Formula, Method, Remark, Result
melt-quenched amorphous Ge41As26Se20Te13, r2SCAN with HSE06's shift, "a learned potential made the glass; this method failed a lab check: Tauc gap, between like materials", calculated E_g (Tauc) 0.701 eV
melt-quenched amorphous 42.8HfO2–41.6ZrO2–15.6Ta2O5 (mol%), r2SCAN with HSE06's shift, a learned potential made the glass, calculated E_g (Tauc) 4.95 eV; index of refraction at 633 nm 2.142
melt-quenched amorphous 65.9HfO2–17.6Al2O3–16.5SiO2 (mol%), r2SCAN with HSE06's shift, a learned potential made the glass, calculated E_g (Tauc) 5.76 eV; index of refraction at 633 nm 1.915
melt-quenched amorphous Si38Te57Se5, r2SCAN with HSE06's shift, "a learned potential made the glass; this method failed a lab check: Tauc gap, between like materials", calculated E_g (Tauc) 1.17 eV
melt-quenched amorphous 70.2HfO2–19La2O3–10.7SrO (mol%), r2SCAN with HSE06's shift, a learned potential made the glass, calculated E_g (Tauc) 5.45 eV; index of refraction at 633 nm 2.031
melt-quenched amorphous Sb19Ge12Te38Se31, r2SCAN with HSE06's shift, "a learned potential made the glass; this method failed a lab check: Tauc gap, between like materials", calculated E_g (Tauc) 0.958 eV
melt-quenched amorphous 68.4ZrO2–31.6Ta2O5 (mol%), r2SCAN with HSE06's shift, a learned potential made the glass, calculated E_g (Tauc) 4.87 eV; index of refraction at 633 nm 2.167
melt-quenched amorphous Sb40As21Si9Se30, r2SCAN with HSE06's shift, "a learned potential made the glass; this method failed a lab check: Tauc gap, between like materials", calculated E_g (Tauc) 0.606 eV
melt-quenched amorphous 80SnO2–14ZrO2–6ZnO (mol%), r2SCAN with HSE06's shift, a learned potential made the glass, calculated E_g (Tauc) 2.75 eV; index of refraction at 633 nm 2.078
amorphous Al38Y32Si30 oxynitride with 13% N, r2SCAN with HSE06's shift, a learned potential made the glass, calculated E_g (Tauc) 5.09 eV; index of refraction at 633 nm 1.793
melt-quenched amorphous Hf0.49Al0.44Si0.07O1.124N0.437, r2SCAN with HSE06's shift, a learned potential made the glass, calculated E_g (Tauc) 4.13 eV; index of refraction at 633 nm 2.082
melt-quenched amorphous Ge36Ga24Se33S7, r2SCAN with HSE06's shift, "a learned potential made the glass; this method failed a lab check: Tauc gap, between like materials", calculated E_g (Tauc) 0.982 eV
melt-quenched amorphous 78SnO2–14HfO2–8ZnO (mol%), r2SCAN with HSE06's shift, a learned potential made the glass, calculated E_g (Tauc) 2.49 eV; index of refraction at 633 nm 2.074
melt-quenched amorphous 43.9Al2O3–56.1ZrO2 (mol%), r2SCAN with HSE06's shift, a learned potential made the glass, calculated E_g (Tauc) 5.43 eV; index of refraction at 633 nm 1.913
melt-quenched amorphous SiO0.181N1.213, r2SCAN with HSE06's shift, a learned potential made the glass, calculated E_g (Tauc) 4.73 eV; index of refraction at 633 nm 1.977
amorphous La64Al24Hf6Zr6 oxide, r2SCAN with HSE06's shift, a learned potential made the glass, calculated E_g (Tauc) 5.28 eV; index of refraction at 633 nm 2.008
melt-quenched amorphous 48.8HfO2–34.9SiO2–16.3Al2O3 (mol%), r2SCAN with HSE06's shift, a learned potential made the glass, calculated E_g (Tauc) 5.95 eV; index of refraction at 633 nm 1.797
melt-quenched amorphous B0.53Si0.47O0.779N0.637, r2SCAN with HSE06's shift, a learned potential made the glass, calculated E_g (Tauc) 5.00 eV; index of refraction at 633 nm 1.686
melt-quenched amorphous Hf0.53Si0.47O1.405N0.396, r2SCAN with HSE06's shift, a learned potential made the glass, calculated E_g (Tauc) 4.28 eV; index of refraction at 633 nm 1.955
melt-quenched amorphous Ge27Sb21S39Se13, r2SCAN with HSE06's shift, "a learned potential made the glass; this method failed a lab check: Tauc gap, between like materials", calculated E_g (Tauc) 0.910 eV
melt-quenched amorphous 48CaO–37.7SiO2–14.3Al2O3 (mol%), r2SCAN with HSE06's shift, a learned potential made the glass, calculated E_g (Tauc) 6.12 eV; index of refraction at 633 nm 1.645
melt-quenched amorphous 57.5Ta2O5–31.1Al2O3–11.3TiO2 (mol%), r2SCAN with HSE06's shift, a learned potential made the glass, calculated E_g (Tauc) 4.69 eV; index of refraction at 633 nm 1.996
melt-quenched amorphous 32B2O3–24.6K2O–36.1SiO2–7.4Al2O3 (mol%), r2SCAN with HSE06's shift, a learned potential made the glass, calculated E_g (Tauc) 6.57 eV; index of refraction at 633 nm 1.470
amorphous Ti85La10Hf5 oxide, r2SCAN with HSE06's shift, a learned potential made the glass, calculated E_g (Tauc) 4.09 eV; index of refraction at 633 nm 2.367
melt-quenched amorphous 30.1Al2O3–49.6HfO2–20.3Sc2O3 (mol%), r2SCAN with HSE06's shift, a learned potential made the glass, calculated E_g (Tauc) 5.73 eV; index of refraction at 633 nm 1.948
melt-quenched amorphous As35Sb31Se34, r2SCAN with HSE06's shift, "a learned potential made the glass; this method failed a lab check: Tauc gap, between like materials", calculated E_g (Tauc) 0.833 eV
melt-quenched amorphous As33Sb28Se23S16, r2SCAN with HSE06's shift, "a learned potential made the glass; this method failed a lab check: Tauc gap, between like materials", calculated E_g (Tauc) 1.09 eV
amorphous Hf57Si23W20 oxide, r2SCAN with HSE06's shift, a learned potential made the glass, calculated E_g (Tauc) 4.35 eV; index of refraction at 633 nm 1.875
melt-quenched amorphous 79SnO2–21SiO2 (mol%), r2SCAN with HSE06's shift, a learned potential made the glass, calculated E_g (Tauc) 2.66 eV; index of refraction at 633 nm 1.955
melt-quenched amorphous Hf0.68Al0.26Zr0.06O1.16N0.474, r2SCAN with HSE06's shift, a learned potential made the glass, calculated E_g (Tauc) 3.92 eV; index of refraction at 633 nm 2.222
melt-quenched amorphous Al0.37Hf0.36Si0.27O1.105N0.473, r2SCAN with HSE06's shift, a learned potential made the glass, calculated E_g (Tauc) 4.28 eV; index of refraction at 633 nm 1.974
amorphous Sb26Ge21Te53, r2SCAN with HSE06's shift, "a learned potential made the glass; this method failed a lab check: Tauc gap, between like materials", calculated E_g (Tauc) 0.511 eV